DFT (r2SCAN) gives Ni$_2$KTeSe (P4/mmm, no. 123) a density of 5.47 g/cm³, an energy above competing phases of 35 meV/atom, a cohesive energy of 3.54 eV/atom and a states at Fermi level of 0.45 per eV per atom.
DFT (r2SCAN) predicts that Li2MgS2 (P-3m1) has a density of 2.11 g/cm³, an energy above competing phases of 21 meV/atom and a cohesive energy of 3.71 eV/atom.
r2SCAN+rVV10 gives germanium dibromide (P$\bar{3}$m1, no. 164) a density of 4.43 g/cm³ and a cohesive energy of 2.89 eV/atom.
DFT (r2SCAN) predicts that Eu$_3$BO$_6$ (Cmc2$_1$, no. 36) has a density of 7.22 g/cm³, an energy above competing phases of 69 meV/atom and a cohesive energy of 5.99 eV/atom.
r2SCAN+rVV10 gives CuBiCs$_2$Cl$_6$ (R$\bar{3}$m, no. 166) a density of 4.34 g/cm³, an energy above competing phases of 19 meV/atom and a cohesive energy of 3.22 eV/atom.
r2SCAN+rVV10 predicts that MgTeO3 (P1) has a density of 4.38 g/cm³ and a cohesive energy of 4.45 eV/atom.
r2SCAN+rVV10 predicts that Y(OH)2F (Pmmn) has a density of 3.99 g/cm³, an energy above competing phases of 29 meV/atom and a cohesive energy of 5.27 eV/atom.
DFT-PBE predicts that LiCaN2 (P63/mmc) has a density of 2.69 g/cm³, an energy above competing phases of 43 meV/atom, a cohesive energy of 3.97 eV/atom and a states at Fermi level of 0.29 per eV per atom.
r2SCAN+D4 gives HgSe (Pnma) a density of 8.37 g/cm³ and an energy above competing phases of 35 meV/atom. As measured, HgSe (F-43m) has a density of 8.25 g/cm³ (300 K).
DFT (r2SCAN) gives CoFe$_3$Zr$_2$ (R$\bar{3}$m, no. 166) a density of 7.66 g/cm³, an energy above competing phases of 24 meV/atom, a cohesive energy of 5.22 eV/atom and a states at Fermi level of 0.70 per eV per atom.
r2SCAN+rVV10 predicts that PaCs$_2$F$_7$ (Pmmn, no. 59) has a density of 4.79 g/cm³ and a cohesive energy of 5.22 eV/atom.
DFT (r2SCAN) predicts that Zr5Pt3C (P63/mcm) has a density of 10.93 g/cm³, an energy above competing phases of 55 meV/atom, a cohesive energy of 6.91 eV/atom and a states at Fermi level of 0.85 per eV per atom.
DFT (r2SCAN) gives ZnIr$_3$VTi (P4/nmm, no. 129) a density of 14.61 g/cm³, an energy above competing phases of 41 meV/atom, a cohesive energy of 6.06 eV/atom and a states at Fermi level of 0.41 per eV per atom.
DFT-PBE gives Be$_2$Co$_2$Pa (I4/mmm, no. 139) a density of 9.63 g/cm³, an energy above competing phases of 14 meV/atom, a cohesive energy of 5.18 eV/atom and a states at Fermi level of 0.67 per eV per atom.
DFT (r2SCAN) predicts that Ti$_4$N$_5$ (Cmcm, no. 63) has a density of 4.94 g/cm³, an energy above competing phases of 38 meV/atom, a cohesive energy of 6.45 eV/atom and a states at Fermi level of 0.24 per eV per atom.
DFT-PBE gives Cl6CsMoV (P3m1, trigonal) a density of 2.81 g/cm³, an energy above competing phases of 58 meV/atom and a cohesive energy of 3.67 eV/atom.